r²SCAN molecular dynamics run on α-quartz SiO2(0001) with 9.7 geminal silanols per nm² plus 2.8 HF per nm², one impact of a neutral 25 eV Ar atom, perpendicular incidence, aimed 0.1 Å off the highest Si atom, path 1.57 Å from H (1.6 Å above the top) and 1.78 Å from O (1.6 Å above the top), substrate at 0 K (remark: not checked against measurements; one trajectory, not a mean) finished: exit angle of the H2O (loose before the impact) ejected from the front (from the normal, the lower of its 2 distinct values) = 35 degrees, exit angle of the H2O (loose before the impact) ejected from the front (from the normal, the higher of its 2 distinct values) = 44 degrees, θf (scattered Ar, from normal) = 7 degrees, Ar scattering angle on reflection (0 = undeflected) = 173 degrees